Computed values

Y<sub>2</sub>CuZn [P4/mmm] | r²SCAN | reflectance dip wavelength: 410 nm | reflectivity at the bottom of the spectral dip: 38 %
Sr<sub>3</sub>ZnAl [Cmcm] | r2SCAN+rVV10 | DOS at the Fermi level: 0.62 per eV per atom
NaLiRuO<sub>3</sub> [C2/m] | r²SCAN | convex hull distance ΔE<sub>hull</sub>: 6 meV atom⁻¹ | crystal binding energy relative to isolated atoms: 4.54 eV per atom | density: 4.87 g cm⁻³
(H<sub>3</sub>O)K(HSO<sub>4</sub>)<sub>2</sub> [P2<sub>1</sub>/c] | r²SCAN | valence-band separation E<sub>v1</sub> − E<sub>v2</sub>: 0.00 eV